[EV93] Cr4N (010) (Fdd2, orthorhombic), 9.2 Å thick film: theoretical band gap = 0.00 eV
[DFT (PBEsol)] Bi2LaSb2 (100) (Cmcm, orthorhombic), 4.5 Å thick film: theoretical band gap = 0.00 eV
[HSE06 hybrid DFT] C40 MoSi2, Nb substitutional on Si, 1-in-18 replacement: theoretical gap between filled and empty levels = 0.000 eV
[DFT (PBEsol)] MnScCsBr6 (11-20) (P312, trigonal), 10.2 Å thick film: ionization energy = 5.50 eV
[WC] PdAgZnIn (F-43m): density of states within about 0.2 eV of the Fermi level = 0.286 states/eV per atom, mean Fermi velocity = 12.27 10⁵ m/s
[HSE06 hybrid DFT] Cs2Ge3Te5 (C2/m) (remark: doubtful): theoretical widest gap near the Fermi level = 0.397 eV, theoretical gap between filled and empty levels = 0.397 eV
[HISS] UO3 (P212121), (100) surface, 7.8 Å film: theoretical band gap = 4.62 eV; vs experiment: bulk UO3 (phase not stated): band gap = 2.3 eV
[r²SCAN+D4] AlGa2NAs2 (Cm, monoclinic), neutral vacancy on the As sublattice (next to 1 Al and 3 Ga), 36 atoms per supercell, pure elements as reference: formation energy = 3.22 eV
[r2SCAN meta-GGA] Cu2BaSi (R-3m, rhombohedral), Li substitutional on Cu, 1-in-16 replacement: lattice constant a = 4.183 Å, lattice constant c = 16.89 Å, mean distance from the doped site to its 6 nearest neighbours = 2.497 Å, change in volume per atom = 0.482 %
[HSE06 hybrid DFT] La2BiO2 (I4/mmm), Al substituting for Bi, 1 in 5: density of states within about 0.4 eV of the Fermi level = 0.277 states/eV per atom
[HISS] MnKO4 (001) (Pnma, orthorhombic), 3.7 Å thick film (remark: doubtful: it includes the strain energy of another functional's geometry): surface energy = 0.12 J/m2
[DFT (PBEsol)] Rh5NbSi (P4/mmm, tetragonal), Fe substitutional on Rh (11-fold site), 1-in-20 replacement: substitution energy = 0.89 eV
[PET-MAD-S 1.6 (machine-learned potential)] NbZr4CN4 (R3m, rhombohedral), neutral vacancy on the N sublattice (site 2 of 4), 30 atoms per supercell, pure elements as reference: formation energy = 2.85 eV
[r2SCAN meta-GGA] RuO3 (P6322), (11-20) surface, 7.1 Å film: mean distance to the nearest neighbour = 1.785 Å, distance between the film's outermost nuclei = 7.390 Å, shortest distance between two atoms = 1.667 Å
[DFT (PBEsol)] Pt6VTi (P4/mmm, tetragonal), Ni substitutional on Pt (next to 8 Pt and 4 V), 1-in-24 replacement: density of states within about 0.4 eV of the Fermi level = 0.876 states/eV per atom, spin polarisation near the Fermi level = 52.61 %, net spin moment of the cell = 5.185 μB, largest spin moment on one atom = 1.328 μB
[DFT-LDA] BaAgSb (P-6m2), Bi substituting for Sb (site 2 of 2), 1 in 12: theoretical gap between filled and empty levels = 0.000 eV
[r²SCAN+D3(BJ)] SnTi3 (100) (I4/mmm, tetragonal), 4.0 Å thick film: work function = 3.96 eV
[PBEsol+D3(BJ)] ordered Mg0.5Cd0.5I2 (P2/m, monoclinic), isolated sheet, layer count 2: ionization energy = 6.34 eV
[HSE12s] VCaO3, film with its surfaces parallel to the (100) planes, thickness ≈ 8 Å, Se substituted for the outermost O: largest spin moment on one atom = 1.552 μB
[HISS] AcHO2 (P21), (100) surface, 17.0 Å film: electron affinity = 0.88 eV
[DFT (PBEsol)] ordered Mg0.25Hg0.25Zn0.5Te (P3m1, trigonal), neutral Hg-on-Mg antisite defect, 32 atoms per supercell, pure elements as reference: formation energy = 1.38 eV
[r2SCAN meta-GGA] Sc5ZrN6 (C2/m), (010) surface, 14.3 Å film: surface energy = 2.89 J/m2
[r2SCAN meta-GGA] Al4Pt3IrY2 (P-4m2, tetragonal), Sn substitutional on Al (site 1 of 3), 1-in-16 replacement: substitution energy = 0.88 eV
[r2SCAN meta-GGA] MoTi4C4 (001) (I4/m, tetragonal), 8.6 Å thick film: mean distance to the nearest neighbour = 2.074 Å, distance between the film's outermost nuclei = 6.637 Å, shortest distance between two atoms = 2.045 Å